DFT (r2SCAN) run on α-quartz SiO2 (P3221), P on Si's site next to interstitial H, net spin 1 μB at charge +1 and 0 μB at charge 0, in a metastable form at charge 0 (remark: it has rearranged away from the named sites; one charge is never the lowest (negative U); such energies were too low in their lab check) finished: vertical PL energy, conduction band electron captured by the defect at q = +1 = 2.65 eV, E_abs for electron photoemission to the conduction band from q = 0 (vertical) = 6.30 eV, vertical PL energy, valence band hole captured by the defect at q = 0 = 0.31 eV, optical ionization energy (vertical) for hole detrapping from charge +1 = 3.96 eV
DD-r2SCAN run on wurtzite aluminum nitride, O at an interstitial site (O_i), net spin 1 μB at charge -1 and 0 μB at charge -2, in a metastable form at charge -2 (remark: one charge is never the lowest (negative U); such values missed their lab check) finished: vertical PL energy, conduction band electron captured by the defect at q = -1 = 1.15 eV, E_abs for electron photoemission to the conduction band from q = -2 (vertical) = 4.71 eV, vertical PL energy, valence band hole captured by the defect at q = -2 = 1.94 eV, optical ionization energy (vertical) for hole detrapping from charge -1 = 5.50 eV
DFT (r2SCAN) run on cubic indium(III) phosphide (F-43m, #216), Sb dopant on an In site (SbIn), net spin 0 μB at charge +2 and 1 μB at charge +1 (remark: such energies were too low in their lab check) finished: vertical PL energy, conduction band electron captured by the defect at q = +2 = 0.22 eV, E_abs for electron photoemission to the conduction band from q = +1 (vertical) = 0.73 eV, vertical PL energy, valence band hole captured by the defect at q = +1 = 0.30 eV, optical ionization energy (vertical) for hole detrapping from charge +2 = 0.81 eV
HISS run on IGZO (InGaZnO4) (P2/m, #10), complex of a N dopant on an O site and a Zn vacancy defect (NO–VZn), with its cations ordered, on the O site with 2 Ga + 2 Zn neighbours at a mean 2.03 Å, net spin 0 μB at charge -1 and 1 μB at charge -2, in a metastable form at charge -1 (remark: one charge is never the lowest (negative U); a lower electronic state was found; such values missed their lab check) finished: vertical PL energy, conduction band electron captured by the defect at q = -1 = 1.96 eV, E_abs for electron photoemission to the conduction band from q = -2 (vertical) = 3.90 eV, vertical PL energy, valence band hole captured by the defect at q = -2 = 0.14 eV, optical ionization energy (vertical) for hole detrapping from charge -1 = 2.08 eV